silicon (100)-(2×1) surface, dimer dangling bonds each saturated by one H, reaction Si-H* + GaMe3 → Si-GaMe2* + CH4 (ligand exchange on a hydrogen-ended surface), periodic surface cell, 1.18 nm² by transition-state theory on r2SCAN+rVV10 (remark: not checked against measurements) → log10 k_ads→TS (k in s⁻¹) at 300 °C 3.4, log10 k_ads→TS (k in s⁻¹) at 400 °C 4.7